Simulation summary

Compound  Case  Theory  Remark  Result
α-cristobalite SiO2(101) with 4.9 single Si-OH groups per nm²  reaction O-MoOCl3* + H2O → O-MoCl3(OH)2* (addition across a double bond; following O-H* + MoOCl4 → O-MoOCl3* + HCl; the grafted Mo is bonded to one O of the surface), 1.63 nm² cell  transition-state theory on RPBE//r²SCAN+rVV10  not checked against measurements; a higher saddle may lie on the way  log rate (base 10, s⁻¹ per free site) with the gas at 1 Torr as the initial state, at 100 °C -13.6; log rate (base 10, s⁻¹ per free site) with the gas at 1 Torr as the initial state, at 200 °C -10.4; log rate (base 10, s⁻¹ per free site) with the gas at 1 Torr as the initial state, at 300 °C -8.3; log rate (base 10, s⁻¹ per free site) with the gas at 1 Torr as the initial state, at 400 °C -6.8; log₁₀ of the first-order rate constant for reaction from the adsorbed state, in s⁻¹, at 100 °C -8.0; log₁₀ of the first-order rate constant for reaction from the adsorbed state, in s⁻¹, at 200 °C -3.7
clean Si(001)-2×1, with one Ge atom in the nearest like top site that isn't bonded to the site  reaction Si2H6(g) → Si2H5* + H* (dissociative adsorption) at the two atoms of one dimer (bare Si and bare Si), 2.36 nm² cell  transition-state theory on HSE06-D3(BJ)//r²SCAN+rVV10  r2SCAN+rVV10 missed its lab check on barriers  log rate (base 10, s⁻¹ per free site) with the gas at 1 Torr as the initial state, at 600 °C 4.2; log rate (base 10, s⁻¹ per free site) with the gas at 1 Torr as the initial state, at 800 °C 3.7; log rate (base 10, s⁻¹ per free site) with the gas at 1 Torr as the initial state, at 1000 °C 3.4; log₁₀ of the first-order rate constant for reaction from the adsorbed state, in s⁻¹, at 400 °C 9.9; log₁₀ of the first-order rate constant for reaction from the adsorbed state, in s⁻¹, at 600 °C 10.2; log₁₀ of the first-order rate constant for reaction from the adsorbed state, in s⁻¹, at 800 °C 10.5
Si(100)-(2×1), with one H on each dimer atom  etch step (*Si)2(*SiH)SiF + HF(g) → (*Si)2SiF2 + *SiH2 (HF breaking the Si-Si dimer bond), 1.18 nm² cell  transition-state theory on RPBE//r²SCAN+rVV10  r2SCAN+rVV10 missed its lab check on barriers  lg(r/s⁻¹) per free surface site at 25 °C, starting from the gas at a pressure of 1 Torr -20.1; lg(r/s⁻¹) per free surface site at 250 °C, starting from the gas at a pressure of 1 Torr -10.1; lg(r/s⁻¹) per free surface site at 600 °C, starting from the gas at a pressure of 1 Torr -4.7